First-principles data

When B2 GaCo (+1% uniaxial deformation along [001]) is calculated with DFT-r2SCAN (remark: doubtful: the average over energy may be far from the value at the Fermi level itself, and can even change the other way), the near-Fermi-level density of states (DOS, window half-width ≈ 0.2 eV) is 0.617 states/eV per atom and the Fermi velocity averaged over the Fermi surface is 2.663 10⁵ m/s.
When Pt2NbAl (space group P4/mmm, #123) is calculated with DFT-HSE06, the near-Fermi-level density of states (DOS, window half-width ≈ 0.2 eV) is 0.491 states/eV per atom, the Fermi velocity averaged over the Fermi surface is 5.123 10⁵ m/s, the isotropic shear modulus μ (Hill approximation) is 88.85 GPa, the E_Hill is 236.3 GPa, the elastic stiffness coefficient c11 is 331.2 GPa and the elastic stiffness coefficient c12 is 156.6 GPa.